| formula | symmetry | functional | absorptive part ε2 of the interband dielectric function averaged from 800 to 2500 nm |
|---|---|---|---|
| C4 Mo1 Ti3 | I4/mmm, No. 139 | DFT-r2SCAN | 23 |
| Ba2 Cu5 Si4 | C2/m, No. 12 | DFT-r2SCAN | 23 |
| As3 C1 Sc8 Te4 | R-3m, No. 166 | DFT-r2SCAN | 5.0 |
| As3 La2 Pd4 Te1 | P-4m2, No. 115 | DFT-r2SCAN | 24 |
| Ag1 Al4 Si3 Sr2 | P-4m2, No. 115 | DFT-r2SCAN | 27 |
| Ga3 Ir2 Rh1 | P4/mmm, No. 123 | DFT-r2SCAN | 22 |
| P2 Pd2 Y1 | P4/nmm, No. 129 | DFT-r2SCAN | 32 |
| Al3 Ir4 Ti1 | I4/mmm, No. 139 | DFT-r2SCAN | 11 |
| Ga5 Ni1 Y1 | P4/mmm, No. 123 | DFT-r2SCAN | 30 |
| Hf9Mo4B | P63/mmc | DFT-r2SCAN | 45 |
| Ca3 Ga3 Ge1 Pd2 | P-62m, No. 189 | DFT-r2SCAN | 40 |
| Bi3 Sr2 Zn2 | Cmcm, No. 63 | r2SCAN+rVV10 | 15 |
| Ba2 In1 Sn3 | Cm, No. 8 | DFT-r2SCAN | 10 |
| Al1 La1 Pt1 | P-62m, No. 189 | DFT-r2SCAN | 35 |
| Au2 Pd8 Sn1 | C2/m, No. 12 | DFT-r2SCAN | 49 |
| Al1 As1 Ru2 | P4/mmm, No. 123 | DFT-r2SCAN | 13 |
| Hf1 Ni9 Si2 | P4/mmm, No. 123 | DFT-r2SCAN | 46 |
| Ti4Ru3Rh | Pmmm | DFT-r2SCAN | 30 |
| Al1 Cu4 Pd5 | P4/mmm, No. 123 | DFT-r2SCAN | 38 |
| RhPt6Cu2 | P42/mnm | DFT-r2SCAN | 100 |
| ScGe (scandium monogermanide) | Pnma, No. 62 | DFT-r2SCAN | 22 |
| Hf6 W1 Zn5 | Cmmm, No. 65 | DFT-r2SCAN | 22 |
| Cu1 Pd1 Sc1 Si2 | I-4m2, No. 119 | DFT-r2SCAN | 25 |
| Al3 Si2 Tm2 | C2/m, No. 12 | DFT-r2SCAN | 32 |
| Al1 Ba1 Si1 Zn2 | Imm2, No. 44 | DFT-r2SCAN | 22 |
| Ba1 Ga1 In1 Sr1 | Amm2, No. 38 | DFT-r2SCAN | 21 |
| Eu1 Ir1 Os1 Si2 | I-4m2, No. 119 | DFT-r2SCAN | 24 |
| Sr2IrGa3 | P63/mmc | DFT-r2SCAN | 27 |
| Ge1 Nb2 | Pnma, No. 62 | DFT-r2SCAN | 41 |
| Pt1 Sc1 Si2 | Pnma, No. 62 | DFT-r2SCAN | 24 |
| N1 Sn1 Zr2 | P63/mmc, No. 194 | DFT-r2SCAN | 32 |
| Ge6 Ni6 Sc1 | Immm, No. 71 | DFT-r2SCAN | 35 |